Computed values

## Ru [P63/mmc], free-standing 1.49 nm thick (0001) film, 7 atomic layers, 300 K, current along [11-20]
RPBE on rescaled r2SCAN geometries results
remark: not checked against measurements
ballistic conductance per unit width: 30.3 G₀/nm
ballistic electrical conductance divided by cross-section area: 1.56 ×10¹⁵ S/m²
ballistic conductance per unit area relative to bulk: 1.08
bulk-normalized conductivity (CRTA, same τ as bulk): 0.908

## diamond (carbon), substitutional Cu dopant (CuC), minimum-energy configuration at every charge state
r²SCAN results
relaxation volume (charge state -1, electron reservoir at the VBM): 9.3 Å3
charge-state -1 relaxation volume, Fermi level pinned to the conduction band edge: 8.5 Å3
min. slope of formation energy vs. (001) biaxial tensile strain across orientational variants of the defect, q = -1, EF = VBM: -525 meV/%
(dE_f/dε_∥)_max over orientations, (001) biaxial strain, tension positive, q = -1, EF = E_VBM: -440 meV/%
rate of change of the formation energy with uniaxial-stress tensile strain along [110], q = -1, Fermi energy at the valence band edge, lowest value over orientations: -333 meV/%
max ∂E_form/∂ε for [110] uniaxial stress, tension positive, maximum taken over orientations, charge state q = -1, εF = VBM: -186 meV/%

## monoclinic ZrO2 [P21/c], Au on Zr's site
HSE06 results
remark: a charge may not be stable
free-to-bound emission linewidth at 300 K (hole capture in charge state -2): 0.74 eV

## amorphous oxide with a metal composition of In:Ga:Zn = 1:4:1, O atom (neighbours Ga at 1.83 Å (which has 5 O), Ga at 1.90 Å (3 O), Ga at 1.92 Å (5 O); 2.64 Å from the defect) at an O vacancy holding one H (charge -1; as H on metal; the missing O was bonded to 1 In and 2 Ga; nearest metals Ga at 1.4 Å, In at 1.9 Å, Ga at 2.1 Å, In at 3.4 Å and Ga at 3.5 Å)
r²SCAN results
remark: not checked against measurements; a learned potential made the glass; metals trap two of the electrons, and in HSE06 such forms are almost never as stable as charge +1; without the cell's charged background, about 0.2 eV higher per unit of positive charge; with the core hole its sign may differ
O 1s binding energy shift in the initial-state approximation, relative to the O mean in the pristine film: -0.47 eV
initial-state O 1s core-level binding energy shift relative to the same atom in the defect-free structure: -0.58 eV

## Y replacing Al at the 180° (21-30) DW in wurtzite-phase AlN, an IDB* broken by a kink at every 2.5 cells, which steps forward by shifting these kinks along, carrying one defect of charge 0 on every 123 Å² of wall
LDA on r2SCAN+rVV10 geometries results
remark: not checked against measurements
Ea for the wall step through the defect, easier direction: 1.127 eV
energy barrier for the domain wall to step through the defect in the harder direction: 1.153 eV
overall energy barrier for the domain wall to pass the defect, easier direction: 1.554 eV
overall migration barrier of the domain wall past the defect in the harder direction: 1.635 eV
intrinsic domain-wall motion barrier (no defect) for the same wall area: 1.448 eV

## the gas-phase silylation GeCl4 + SiH2Cl2 → GeCl3SiHCl2 + HCl
transition-state theory with Eckart tunneling on CCSD(T)//ωB97X-D3(BJ) results
remark: not checked against measurements; its basis overbinds saddles with such heavy atoms, so the barrier is probably too low
log10 rate constant (cm3 molecule-1 s-1, 100 °C, high-P limit): -50.4
log10 rate constant (cm3 molecule-1 s-1, 200 °C, high-P limit): -42.8
log10 rate constant (cm3 molecule-1 s-1, 300 °C, high-P limit): -37.7
log10 rate constant (cm3 molecule-1 s-1, 400 °C, high-P limit): -34.2

## e + Mo(OH)4 → OH + Mo(OH)3+ + 2e (dissociative ionization, gas phase)
CCSD(T)//ωB97X-D3(BJ) results
remark: not checked against measurements; a ground state's spin is unsure
0 K thermochemical threshold energy: 11.11 eV

## Si dangling bond (backed by three N) near the interface of SiO2 on Si3N4, 6.8 Å into the amorphous Si3N4 from interface 1, Fermi level at the VBM of amorphous Si3N4, against H2 molecules
HISS results
remark: one site in one model; a lower state of another sort isn't counted; not checked against measurements
formation energy relative to the H-passivated site (q = -1): 5.56 eV

## Ag in place of one Co atom 2.1 Å below the Al/Co-terminated CoAl(110) surface
BEEF-vdW on rescaled rev-vdW-DF2 geometries results
remark: the same calculation in rev-vdW-DF2 missed its lab check on pure metals; run without spin, though it may be magnetic
formation energy of substitutional Ag on the Co site, referenced to solid Ag and ferromagnetic solid Co: 1.61 eV
segregation energy E_seg with respect to the same type of site at a depth of 4.1 Å (negative if this site is favoured): -0.55 eV

## 4H-SiC [P63mc], interstitial N next to interstitial N, 4H polytype, charge 0, C1 symmetry, local vibrational mode: the 3rd highest of 5 found about its light atoms
RPBE at r2SCAN's lattice results
mode frequency (harmonic): 1060 cm⁻¹

## Zr(NEtMe)4 adsorbed on bare C54-TiSi2(001), associative (non-dissociative) adsorption at 0.64 nm⁻²
r2SCAN+rVV10 results
remark: the thin slab distorts; the surface is metastable, as it has a lower form; a bond of the surface opens
net charge of the adsorbed species by Bader partitioning: -0.33 e
change in work function on adsorption (ΔΦ): -0.74 eV

## wurtzite Ga0.75Sc0.25N with La on 4.17% of the cation sites, stress-free, one quasi-random Ga34Sc12La2N48 cell
r2SCAN+rVV10 results
remark: not checked against measurements
electromechanical coupling factor kt²: 8.1 %